{"compound": "Ti3GaC", "space_group": "Cmcm", "system": "-2.4% uniaxial strain along [001], other dimensions held", "method": "LDA", "DOS within ~0.2 eV of E_F [states/eV per atom]": 0.706}
{"compound": "alpha-beryllia", "system": "shear strain of +1.8% between the [0001] and [1-100] directions", "lab value": "unstrained BeO (bromellite, P63mc): highest zone-centre phonon 1097 cm⁻¹ (Raman)", "method": "r²SCAN", "remark": "without LO-TO splitting", "highest phonon wavenumber at q = 0 (without LO–TO splitting) [cm⁻¹]": 891}
{"compound": "NbZr2C", "space_group": "Cmcm", "system": "+1% biaxial strain in the (010) plane", "method": "PET-OMat-S (machine-learned potential)", "cell volume per atom [Å^3/atom]": 16.9}
{"compound": "Mo2VRh", "space_group": "P4/mmm", "method": "rSCAN", "DOS within ~0.2 eV of E_F [states/eV per atom]": 1.027, "mean Fermi velocity ⟨v_F⟩ [10⁵ m/s]": 3.096}
{"compound": "Ca3Nb2O8", "space_group": "R-3m", "method": "HSE", "computed E_g (direct) [eV]": 5.821}
{"compound": "MgSiP2O8", "space_group": "C2/m", "method": "r²SCAN", "frequency of the lowest Γ-point optical mode (negative values denote imaginary frequencies) [cm⁻¹]": 151.8, "lattice thermal conductivity at 300 K, averaged over x, y and z [W/m-K]": 10.61, "mean κ_lat of the monoisotopic crystal at T = 300 K [W/m-K]": 10.69}
{"compound": "ZrAgIn", "space_group": "F-43m", "method": "MACE-MPA-0 (machine-learned potential)", "longitudinal sound velocity v_l (polycrystalline) [km/s]": 4.077, "v_t (polycrystal) [km/s]": 2.033, "Debye temperature from elastic constants [K]": 237.6}
{"compound": "CsRb2RhF6", "space_group": "R-3", "method": "GGA-PBEsol", "compression modulus [GPa]": 30}